DFT results

* alpha-cristobalite gallium(III) phosphate: DFT-r2SCAN electrons per atom (filled shells, Ga 4s) 0.5, band centre from the valence band top (filled shells, Ga 4s) -7.12 eV, electrons per atom (filled shells, Ga 4p) 0.8, band centre from the valence band top (filled shells, Ga 4p) -4.36 eV, electrons per atom (filled shells, P 3p) 1.0, band centre from the valence band top (filled shells, P 3p) -4.77 eV
* BaV(PO4)2 [P-1]: r2SCAN+U elastic constant (C44) 40.6 GPa, elastic constant (C55) 31.7 GPa, elastic constant (C66) 56.6 GPa, elastic constant (C14) -8.7 GPa, elastic constant (C15) 0.2 GPa, elastic constant (C16) 1.7 GPa
* YCoRh2Ga4 [R-3m]: DFT-r2SCAN field gradient Vzz (Rh) -1.56 ×10²¹ V/m², field gradient's asymmetry (Rh) 0.11
* copper sesquioxide [Cmmm]: DFT-r2SCAN plasma frequency 2.30 eV, rms Fermi velocity 3.08 ×10⁵ m/s, resistivity times mean free path 31.7 ×10⁻¹⁶ Ω m², lowest plasma frequency 1.15 eV, highest plasma frequency 3.40 eV, resistivity times mean free path along best axis 16.0 ×10⁻¹⁶ Ω m²